Computed values

Compound & Space group & Case & Functional & Remark & Substitution energy E$_{sub}$ [eV] \\
\hline
orthorhombic ordered Hg$_{0.25}$Zn$_{0.75}$O & Pmn2$_{1}$ & Au at the Hg position (Au$_{Hg}$), 1 in 4 & r²SCAN+D4 & doubtful: it includes the strain energy of another functional's geometry & 2.02 \\